TiNbB4 (space group P6/mmm); isotropic Eliashberg theory in r2SCAN; superconducting temperature by isotropic Eliashberg theory in r2SCAN, with any correction for spin-orbit coupling: 0.0 K
LiSrYS3 (space group Cmcm); r2SCAN; magnetic moment: 0.00 μB per atom
Ti3B4(001) surface (space group Immm); r2SCAN; surface energy: 2.32 J/m²
MgHg2Se2S (space group Cmc2_1); r2SCAN; electronic permittivity by r2SCAN: 7.25
ordered RuSe0.5S1.5 (space group P2_1); Boltzmann equation in r2SCAN+rVV10; share of the lattice thermal conductivity that is tunnelling between modes at 300 K by the Boltzmann equation in r2SCAN: 0.64 %; ratio of the best direction's lattice thermal conductivity to the worst's at 300 K by the Boltzmann equation in r2SCAN: 1.12; lattice thermal conductivity in its worst direction at 300 K by the Boltzmann equation in r2SCAN: 21.04 W/(m K); mean width of the phonons, as a share of their frequency, at 300 K by the Boltzmann equation in r2SCAN: 0.34 %; mean lattice thermal conductivity at 300 K by the Boltzmann equation in r2SCAN: 22.48 W/(m K)
Ba2TeI2(0001) surface (space group R-3m); r2SCAN+rVV10; surface energy: 0.07 J/m²
Bi2FeGaO6 (space group R3), temperature: 300; Boltzmann equation in PET-OMat, on a structure that the potential relaxed and DFT didn't (remark: without scattering by spins); lattice thermal conductivity along b at 300 K by the Boltzmann equation in a learned potential: 3.49 W/(m K); lattice thermal conductivity along c at 300 K by the Boltzmann equation in a learned potential: 3.48 W/(m K)
SrCuGe (space group P-6m2); r2SCAN; formation energy: -0.46 eV per atom